Simulation summary

Sn3GeTe4 [R3m], -1.2% uniaxial strain along [11-20] | PET-MAD-S 1.6 (machine-learned potential) | mean atomic volume: 32 Å³ per atom
WMoN2 [P63/mmc], +0.75% uniaxial strain along [0001] | DFT (PBEsol) | mean ε_trans: -0.192 %